Simulation summary

Calculations on the gas-phase dissociative electron attachment e⁻ + ScCp2Br → ScCp2⁻ + Br with r2SCAN-D4//ωB97X-D3(BJ) (remark: not checked against measurements; a ground state's spin is unsure) yield a thermochemical onset at 0 K of 4.21 eV.
With r2SCAN-D4//ωB97X-D3(BJ), we obtain for the gas-phase dissociative electron attachment e⁻ + Hf(CF3)(NMe2)3 → Hf(CF3)(NMe2)2 + NMe2⁻ (remark: not checked against measurements) a thermochemical onset at 0 K of 3.66 eV.
Calculations on the gas-phase ion-pair formation e⁻ + TiCl3(NMe2) → TiCl2(NMe2)⁺ + Cl⁻ + e⁻ with CCSD(T)//ωB97X-D3(BJ) (remark: not checked against measurements; some of this molecule's thresholds have a large triples correction) yield a thermochemical onset at 0 K of 8.23 eV.
With B2GP-PLYP-D3(BJ)//ωB97X-D3(BJ), we obtain for the gas-phase ion-pair formation e⁻ + Cr(CO)5(CNMe) → Cr(CO)4(CNMe)⁻ + CO⁺ + e⁻ (CNMe: methyl isocyanide) (remark: not checked against measurements; spin-contaminated) a thermochemical onset at 0 K of 15.05 eV.
Calculations on the gas-phase reaction e⁻ + MoO2Cl2·THF → [MoOCl2·THF]⁺ + O + 2 e⁻ (thf: tetrahydrofuran) with PBE0-D3(BJ)//ωB97X-D3(BJ) (remark: not checked against measurements) yield a thermochemical onset at 0 K of 12.49 eV.
Calculations on the gas-phase ion-pair formation e⁻ + AlMe2(iPr-amd) → AlMe2⁺ + iPr-amd⁻ + e⁻ (iPr-amd: N,N'-diisopropylacetamidinato) with ωB97M-V//ωB97X-D3(BJ) (remark: not checked against measurements) yield a thermochemical onset at 0 K of 9.42 eV.
With ωB97M-V//ωB97X-D3(BJ), we obtain for the gas-phase dissociative electron attachment e⁻ + NbCl5(NMe3) → NbCl4(NMe3)⁻ + Cl (remark: not checked against measurements; far from the other functionals) a thermochemical onset at 0 K of 0.18 eV.
Calculations on the gas-phase dissociative electron attachment e⁻ + SbMe2(OiPr) → SbMe(OiPr) + CH3⁻ with CCSD(T)//ωB97X-D3(BJ) (remark: not checked against measurements) yield a thermochemical onset at 0 K of 2.45 eV.
With B2GP-PLYP-D3(BJ)//ωB97X-D3(BJ), we obtain for the electron-induced loss of a singly charged chlorine cation from gas-phase LaCl2(NiPr2) leaving neutral LaCl(NiPr2) and 2 free electrons (remark: not checked against measurements) a thermochemical onset at 0 K of 18.26 eV.
With CCSD(T)//ωB97X-D3(BJ), we obtain for Fe(CO)2(N2)⁻ formation from gaseous Fe(CO)3(N2) by electron-induced dipolar dissociation with loss of CO⁺ (remark: not checked against measurements; some of this molecule's thresholds have a large triples correction; spin-contaminated) a thermochemical onset at 0 K of 14.41 eV.
Calculations on the gas-phase dissociative ionization e⁻ + Zr(SiMe3)(OMe)3 → Zr(OMe)3 + SiMe3⁺ + 2 e⁻ with PBE0-D3(BJ)//ωB97X-D3(BJ) (remark: not checked against measurements) yield a thermochemical onset at 0 K of 8.69 eV.
Calculations on the gas-phase ion-pair formation e⁻ + GeCl3(SMe) → GeCl2(SMe)⁺ + Cl⁻ + e⁻ with CCSD(T)//ωB97X-D3(BJ) (remark: not checked against measurements) yield a thermochemical onset at 0 K of 7.91 eV.
With ωB97M-V//ωB97X-D3(BJ), we obtain for the gas-phase ion-pair formation e⁻ + Mn(OH)(hfac) → Mn(hfac)⁺ + OH⁻ + e⁻ (hfac: hexafluoroacetylacetonato) (remark: not checked against measurements) a thermochemical onset at 0 K of 9.67 eV.
Calculations on the gas-phase dissociative ionization e⁻ + Mn(iPr-amd)2 → Mn(iPr-amd) + iPr-amd⁺ (rearranged) + 2 e⁻ (iPr-amd: N,N'-diisopropylacetamidinato) with B2GP-PLYP-D3(BJ)//ωB97X-D3(BJ) (remark: not checked against measurements) yield a thermochemical onset at 0 K of 9.64 eV.
Calculations on the gas-phase ion-pair formation e⁻ + V(NHMe)4 → V(NHMe)3⁻ + NHMe⁺ (rearranged) + e⁻ with ωB97M-V//ωB97X-D3(BJ) (remark: not checked against measurements) yield a thermochemical onset at 0 K of 8.51 eV.
With B2GP-PLYP-D3(BJ)//ωB97X-D3(BJ), we obtain for the gas-phase dissociative electron attachment e⁻ + ScCl2(NHtBu) → ScCl(NHtBu)⁻ (rearranged) + Cl (remark: not checked against measurements) a thermochemical onset at 0 K of 4.38 eV.
Calculations on the gas-phase ion-pair formation e⁻ + BMe2(dmae) → BMe(dmae)⁺ + CH3⁻ + e⁻ (dmae: 2-dimethylaminoethoxo) with PBE0-D3(BJ)//ωB97X-D3(BJ) (remark: not checked against measurements) yield a thermochemical onset at 0 K of 7.80 eV.
With B2GP-PLYP-D3(BJ)//ωB97X-D3(BJ), we obtain for the gas-phase dissociative electron attachment e⁻ + SbH2(NEt2) → SbH(NEt2) + H⁻ (remark: not checked against measurements) a thermochemical onset at 0 K of 2.01 eV.
With ωB97M-V//ωB97X-D3(BJ), we obtain for the process e⁻ + LaCl2(NiPr2) → LaCl2⁻ + NiPr2 (DEA, gas phase) (remark: not checked against measurements) a thermochemical onset at 0 K of 2.60 eV.
Calculations on the gas-phase dissociative ionization e⁻ + SiCl2(NMe2)2 → SiCl2(NMe2) + NMe2⁺ (rearranged) + 2 e⁻ with CCSD(T)//ωB97X-D3(BJ) (remark: not checked against measurements) yield a thermochemical onset at 0 K of 10.01 eV.
With PBE0-D3(BJ)//ωB97X-D3(BJ), we obtain for the gas-phase DEA reaction BH2(NiPr2) + e⁻ → BH(NiPr2) + H⁻ (remark: not checked against measurements) a thermochemical onset at 0 K of 3.73 eV.
Calculations on the gas-phase dissociative ionization e⁻ + MgCp(tBu) → MgCp + tBu⁺ + 2 e⁻ with PBE0-D3(BJ)//ωB97X-D3(BJ) (remark: not checked against measurements) yield a thermochemical onset at 0 K of 8.63 eV.
With B2GP-PLYP-D3(BJ)//ωB97X-D3(BJ), we obtain for the gas-phase ion-pair formation e⁻ + Pt(CO)3(NMe3) → Pt(CO)3⁻ + NMe3⁺ + e⁻ (remark: not checked against measurements) a thermochemical onset at 0 K of 6.93 eV.
Calculations on the gas-phase dissociative electron attachment e⁻ + La(NH2)(OiPr)2 → La(OiPr)2⁻ + NH2 with ωB97M-V//ωB97X-D3(BJ) (remark: not checked against measurements) yield a thermochemical onset at 0 K of 3.26 eV.
With r2SCAN-D4//ωB97X-D3(BJ), we obtain for the gas-phase dissociative ionization e⁻ + LaPhCl2 → LaCl2 + Ph⁺ + 2 e⁻ (remark: not checked against measurements) a thermochemical onset at 0 K of 11.37 eV.
With PBE0-D3(BJ)//ωB97X-D3(BJ), we obtain for the gas-phase ion-pair formation e⁻ + Co(MeCp)(C4H6) → Co(C4H6)⁺ + MeCp⁻ + e⁻ (ligand: butadiene) (remark: not checked against measurements) a thermochemical onset at 0 K of 8.48 eV.
With CCSD(T)//ωB97X-D3(BJ), we obtain for the gas-phase dissociative ionization e⁻ + LaCl2(NHtBu) → LaCl(NHtBu)⁺ + Cl + 2 e⁻ (remark: not checked against measurements) a thermochemical onset at 0 K of 10.38 eV.
With CCSD(T)//ωB97X-D3(BJ), we obtain for the gas-phase dissociative ionization e⁻ + SbMe2(tBu) → SbMe(tBu) + CH3⁺ + 2 e⁻ (remark: not checked against measurements) a thermochemical onset at 0 K of 12.32 eV.
Calculations on the process e⁻ + Co(CF3)(CO)3 → Co(CF3)(CO)2⁻ + CO (DEA, gas phase) with B2GP-PLYP-D3(BJ)//ωB97X-D3(BJ) (remark: not checked against measurements; the double hybrid and the other functionals disagree; a ground state's spin is unsure; spin-contaminated) yield a thermochemical onset at 0 K of 0.61 eV.
With CCSD(T)//ωB97X-D3(BJ), we obtain for the gas-phase ion-pair formation e⁻ + NMe3 → NMe2⁺ (rearranged) + CH3⁻ + e⁻ (parent molecule: trimethylamine) (remark: not checked against measurements) a thermochemical onset at 0 K of 8.98 eV.
Calculations on the process e⁻ + Se(CF3)2 → Se(CF3)⁻ + CF3 (DEA, gas phase) with CCSD(T)//ωB97X-D3(BJ) (remark: not checked against measurements) yield a thermochemical onset at 0 K of -0.26 eV.
Calculations on the gas-phase ion-pair formation e⁻ + LaCp2(SH) → LaCp2⁺ + SH⁻ + e⁻ with PBE0-D3(BJ)//ωB97X-D3(BJ) (remark: not checked against measurements) yield a thermochemical onset at 0 K of 6.40 eV.